Calculated properties

crystal, symmetry, case, theory, energy measured from that of the Pmc21 ordering with an unlike-pair fraction of 25% [meV per atom]
Ti2Co2SiGe, Pm, Pm order with 42% unlike pairs, PET-OMat-S (machine-learned potential), -0.157